{"compound": "K2CoF6 (potassium cobalt fluoride)", "space_group": "Fm-3m, no. 225", "method": "PBEsol+SOC", "density of states within about 0.4 eV of the Fermi level [states/eV per atom]": 0.473, "largest spin moment on one atom [μB]": 0.808, "largest orbital moment on one atom, in size [μB]": 0.219}
{"compound": "Ga3AlN2As2", "space_group": "P3m1", "system": "Te substituting for As (next to 4 Ga), 25% Te", "method": "LDA", "density of states within about 0.4 eV of the Fermi level [states/eV per atom]": 0.216}
{"compound": "Ga3Al2P3Sb2", "space_group": "R3m, no. 160", "system": "Si substitutional on Sb (Si_Sb) (next to 4 Ga), 1-in-8 replacement", "method": "HSE06", "density of states within about 0.4 eV of the Fermi level [states/eV per atom]": 0.065}
{"compound": "intermetallic Sc4Pt2AgCu", "space_group": "R-3m, no. 166", "method": "r2SCAN+SOC", "density of states within about 0.4 eV of the Fermi level [states/eV per atom]": 0.605}